At the PBEsol level, cubic TaO$_3$ (tantalum trioxide) [Pm$\bar{3}$m, No. 221] shows a DOS within ~0.4 eV of E$_F$ of 0.721 states/eV per atom.